Q: What does rev-vdW-DF2 give for Al(C2H5)Cl2 adsorbed on Al-terminated Al3Ta(110)?
A: The nearest surface Ta distance from adsorbate Al is 2.80 angstrom, the shortest aluminum-aluminum bond from adsorbate to surface is 2.99 angstrom, the nearest surface Al distance from adsorbate Cl is 2.35 angstrom, the internal Al-C bond length of the adsorbate is 1.99 angstrom, the length of the C–C bond in the adsorbed state is 1.53 angstrom and the longest intra-adsorbate Al-Cl bond length is 2.40 angstrom.